Calculations on AlBi2ScO6 (R3) with PBEsol yield a computed largest eigenvalue gap in the neighborhood of the Fermi level of 2.930 eV and a computed HOMO-LUMO energy gap ΔEHL of 2.930 eV.